| formula | space group | system | theory | remark | result |
|---|---|---|---|---|---|
| CoTi₆Se₂ | P6̄2m, no. 189 | - | DFT (PBEsol) | - | elastic constant C33 240.1 GPa; elastic constant C44 91.31 GPa; Poisson's ratio (Hill average) 0.268; longitudinal speed of sound in a polycrystal 6.475 km/s; transverse speed of sound in a polycrystal 3.644 km/s; elastic Debye temperature 489.3 K |
| GeSi5 | P2 | - | HISS | - | theoretical widest gap near the Fermi level 1.283 eV; theoretical gap between filled and empty levels 1.283 eV |
| Y₂AsSb | P6₃/mmc, no. 194 | (112̄0) surface, 10.4 Å film | hybrid DFT (HSE06) | - | theoretical band gap 0.0 eV |
| Zn₃MgCd₄O₈ | P1, no. 1 | - | DFT (PBEsol) | - | energy of mixing from CdZnO2 and CdMgO2 in the Cm structure -0.794 meV/atom |
| NiMnCo₆Fe₈ | Fmmm, no. 69 | - | MACE-MPA-0 (machine-learned potential) | - | bulk modulus 188 GPa |
| TlHgCl3 | Pnma | (010) surface, 6.4 Å film | DFT (PBEsol) | - | electron affinity 3.8 eV |
| Cu3BiS4 | Pmn21 | - | DFT (r2SCAN) | - | density of states within about 0.4 eV of the Fermi level 0.640 states/eV per atom |
| RbIF | I4/mmm, no. 139 | (101) surface, 8.1 Å film | DFT (r2SCAN) | - | ionization potential 4.5 eV |
| Y₅LaPSb₅ | Cm, no. 8 | - | TM | doubtful: it includes the strain energy of another functional's geometry | formation energy -1.3 eV/atom |
| TiNi6Ge6 | P6/mmm | - | MACE-MPA-0 (machine-learned potential) | - | formation energy -0.3 eV/atom |
| Pt₄S₂Se₃Te₃ | Pm, no. 6 | - | HSE06+D3(BJ) | - | formation energy -0.5 eV/atom |
| Mg8TaNb3O18 | P3 | - | DFT (r2SCAN) | - | electron effective mass 1.72 m_e |
| SrInAlGe2 | P3m1 | Sn substituting for Al, 1 in 9 | hybrid DFT (HSE06) | - | density of states within about 0.4 eV of the Fermi level 0.105 states/eV per atom |
| LaH₂Cl | - | neutral Cl vacancy in a sheet, 72-atom cell | WC | doubtful | ionization potential 4.2 eV |
| Al5GaPAs2Sb3 | Cm | - | hybrid DFT (HSE06) | - | theoretical band gap 1.5 eV |
| Sn₆GeO₈ | P6₃mc, no. 186 | neutral O vacancy (site 4 of 4), 30-atom cell, from the pure elements | hybrid DFT (HSE06) | - | formation energy 3.5 eV |
| tetragonal germania | - | Li substitutional on Ge, 1 in 8 | DFT (PBEsol) | doubtful: the moment doesn't fit the electron count, so bands are partly filled on this k-mesh | net spin moment of the cell 2.651 μB; largest spin moment on one atom 0.318 μB |
| Mg2HgZnSeS3 | Cm | - | HSEsol | - | volume 23 Å³/atom |
| SnVHf₁₀Sb₄ | C2, no. 5 | Bi substitutional on Sb, 1 in 8 | optB86b-vdW | doubtful: it includes the strain energy of another functional's geometry | substitution energy 0.9 eV |
| Al₅Rh₄Ta | P4/mmm, no. 123 | - | MACE-MPA-0 (machine-learned potential) | - | lowest optical phonon at the zone centre (negative if imaginary) 66.95 cm⁻¹ |
| CrLiGe₂O₆ | C2/c, no. 15 | (001) surface, 5.1 Å film | DFT (r2SCAN) | - | electron affinity 4.8 eV |
| Pd₆HfCa | P4/mmm, no. 123 | Ba substitutional on Ca, 1 in 4 | SG4 | doubtful: it includes the strain energy of another functional's geometry | substitution energy 0.9 eV |
| Ag3In | Pmmn | (100) surface, 9.4 Å film | DFT-LDA | doubtful: it includes the strain energy of another functional's geometry | surface energy 1.1 J/m2 |
| W₂S₃Te | P3m1, no. 156 | neutral Te vacancy (site 2 of 2), 36-atom cell | HSE06+D3(BJ) | - | theoretical widest gap near the Fermi level 0.365 eV; theoretical gap between filled and empty levels 0.365 eV |